{"formula": "one rhenium atom on free-standing monolayer 1H-MoTe₂ with one molybdenum vacancy", "case": "at the site of strongest binding", "xc": "r2SCAN+rVV10", "distance from the sheet's mid-plane [Å]": 0.00, "Bader charge of Re [e]": 0.19, "Hirshfeld moment of Re [μB]": 0.40, "net spin moment [μB]": 1, "shortest Re-Te distance [Å]": 2.68}
{"formula": "transition state of the gas-phase ligand exchange SiH(N(CH3)2)3 + Al(CH3)3 → SiH(CH3)(N(CH3)2)2 + Al(N(CH3)2)(CH3)2", "case": "on the S = 0 spin surface", "xc": "ωB97X-D3(BJ)", "Al-N distance (forming bond) [Å]": 1.85, "Al-N Mayer bond order (forming bond)": 0.78}
{"formula": "reaction Ti(NH3)CpCl* → TiCpCl* + NH3* on N/Ti-terminated TiN(100)", "xc": "optB88-vdW//rev-vdW-DF2", "remark": "the same calculation in rev-vdW-DF2 missed its lab check", "activation barrier from the adsorbed reactant [eV]": 0.08}
{"formula": "Pt at the Σ5 (210)[001] symmetric tilt grain boundary in fcc Rh", "case": "substituting on the most compressed Rh site, one solute atom per 0.81 nm²", "xc": "r2SCAN", "remark": "this method missed its lab check", "segregation energy from a substitutional site in bulk Rh (negative if bound) [eV]": 0.00}